[HSE06] zinc blende GaP [F-43m, #216], gallium–phosphorus divacancy (VGa–VP), charge -3, spin 1/2, about Cs symmetry, nucleus: P with 4 Ga at 2.35 to 2.39 Å, 2.39 Å from the atom with the most spin, mean of 2 alike (remark: the isotropic part lacks core polarization): isotropic hfcc a(³¹P) = 125 MHz, ³¹P anisotropic hyperfine coupling constant b (A∥ = a + 2b) = 15.0 MHz
[PBEsol on HSE06 geometries] zinc blende InP, native indium interstitial (In_i), charge +2, spin 1/2, about Td symmetry, nucleus: P with 4 In at 2.52 to 2.57 Å, 4.96 Å from the atom with the most spin, mean of 12 alike (remark: the isotropic part lacks core polarization; in a test radical the isotropic part was over 25% off the all-electron value): isotropic hfcc a(³¹P) = 9.37 MHz, ³¹P anisotropic hyperfine coupling constant b (A∥ = a + 2b) = 0.99 MHz